DFT results

formula & symmetry & theory & remark & theoretical band gap with SOC [eV] \\
\hline
hexagonal SnPrLi & P6$_3$mc & DFT-r2SCAN & 4f levels left out & 0.00 \\